Simulation summary

| formula | space group | system | functional | ruthenium isomer shift referenced to metallic ruthenium [mm/s] | eQV_zz(Ru) [mm/s] | principal component of the electric field gradient at the ruthenium site [×10²¹ V/m²] | EFG asymmetry (Ru) |
|---|---|---|---|---|---|---|---|
| Y3RuGe3 | C2/m | 99Ru Mössbauer spectrum | r²SCAN | -0.42 | -0.32 | -4.20 | 0.70 |
| SrRuO3 (SRO) | C2/m | Mössbauer hyperfine parameters of 99Ru | r²SCAN | -0.20 | 0.66 | 8.57 | 0.37 |
| Sc6CoRu | I4/mmm | Mössbauer hyperfine parameters of 99Ru | r²SCAN | 0.14 | 0.05 | 0.69 | 0.00 |
| MgRuSbO6 | P42nm | 99Ru Mössbauer spectrum | r²SCAN | 0.05 | 0.16 | 2.10 | 0.28 |
| LaRuAl4Ge2 | P4/mmm | Mössbauer hyperfine parameters of 99Ru | r²SCAN | -0.10 | -0.09 | -1.13 | 0.00 |
| EuRu(PO4)2 | C2/m | Mössbauer hyperfine parameters of 99Ru | r²SCAN | -0.50 | -1.06 | -13.6 | 0.07 |
| La3Ni2Ru | P4/mmm | Mössbauer hyperfine parameters of 99Ru | r²SCAN | -0.04 | 0.23 | 3.00 | 0.00 |
| Zr3Co2Ru | Cmmm | Mössbauer hyperfine parameters of 99Ru | r²SCAN | 0.11 | -0.10 | -1.35 | 0.83 |